reaction Ru(CH2CHCHCH2)(PhEt)* → Ru(CH2CHCHCH)(PhEt)* + H* on Ru(10-15) precovered with 11.8 H per nm², 1.69 nm² cell, PhEt: ethylbenzene by optB88-vdW//rev-vdW-DF2 (remark: the same calculation in rev-vdW-DF2 missed its lab check on clean surfaces' barriers; the barrier may be too low, as DFT didn't follow the whole path; it binds differently on the clean surface) => change in transition-state energy from the clean surface, with both energies relative to the gas 1.52 eV
reaction N2H4* → 2 NH2* on Mo(321) precovered with 1.2 PhEt per nm², 1.67 nm² cell, PhEt: ethylbenzene by RPBE//rev-vdW-DF2 (remark: the clean surface's cell may differ in width) => change in transition-state energy from the clean surface, with both energies relative to the gas 0.32 eV
reaction Ti(N(CH3)2)2Cl2* → Ti(CH3NCH2)(N(CH3)2)Cl2* + H* on Si-terminated C54-TiSi2(111) precovered with 13.9 H per nm², cell cross-section 1.36 nm^2 by RPBE//rev-vdW-DF2 (remark: the surface itself rearranges; may include a further rebuilding of the surface; it binds differently on the clean surface) => change in transition-state energy from the clean surface, with both energies relative to the gas 0.47 eV
the reaction Si2Cl6* → 2 SiCl3* on Co/Si-terminated CoSi(100) precovered with 1.9 (Cp) per nm², 1.56 nm² cell by r2SCAN+rVV10//rev-vdW-DF2 (remark: the same calculation in rev-vdW-DF2 missed its lab check on clean surfaces' barriers; the barrier may be far too high, as the path may not begin at the reactant's lowest pose; the slab's lower magnetic state isn't used; the clean surface's value is doubtful; the clean surface's cell may differ in width) => change in transition-state energy from the clean surface, with both energies relative to the gas 1.04 eV